According to hybrid DFT (HSE06), Si on C's site next to vanadium (V, which isn't a vacancy) on Si's site in 4H-SiC [P63mc] (4H polytype, charge -1, spin 1, on the quasi-cubic site of C and the quasi-cubic site of Si, about C3v symmetry, nucleus: Si with 4 C at 1.83 to 1.94 Å and 1 V at 2.64 Å, 2.64 Å from the atom with the most spin, mean of 3 alike) (remark: the isotropic part lacks core polarization) has a principal ²⁹Si hyperfine value (smallest in size) of -8.09 MHz, a principal ²⁹Si hyperfine value (middle in size) of -8.51 MHz and a principal ²⁹Si hyperfine value (largest in size) of -9.49 MHz.